TiAl3-type NbGa<sub>3</sub>, (112) slab / RPBE / adsorption energy of O by RPBE: -0.47 eV / adsorption energy of CO by RPBE: -1.71 eV / adsorption energy of O less that of CO by RPBE: 1.24 eV